## IrO2 in P42/mnm, Co substituting for Ir, 12.5% Co
HSE06 results
density of states within about 0.4 eV of the Fermi level: 0.335 states/eV per atom